Computed values

GGA-PBEsol gives the B2 potassium chloride(110) surface (15.9 Å film) a surface energy per unit area of 0.21 J/m2. Experiment gives KCl (Fm-3m) a mean surface energy of 0.11 J/m² (298 K).
GGA-PBEsol gives an ultrathin sheet of WSSe (remark: doubtful) an electron affinity χ of 3.28 eV.
PW91 gives the neutral N self-interstitial (N_i) in ScGaAlN3 in P3m1 (36-atom cell) a net spin magnetization integrated over the cell of 1 Bohr magnetons and a largest on-site spin moment of 0.577 Bohr magnetons.
rSCAN predicts that the zinc blende cadmium(II) sulfide(110) surface (4.2 Å film) has a VBM depth below vacuum of 6.31 eV. As measured, CdS (phase not stated) has an ionisation energy of 6.7 eV (single crystal, (110) face, 1x1 surface).